At the B3LYP-D4/C-PCM level, the intermediate in the aqueous cleavage of the Si-P bond of SiH2(OH)-PH2 (a cluster model of phosphorus-doped silicon) by acid hydrolysis with H3O⁺ (3 further explicit waters, etchant at 1 mol/L, direct path with no adduct; at this point: with the bond whole) shows a silicon–phosphorus separation along the bond to the leaving group of 2.322 Å.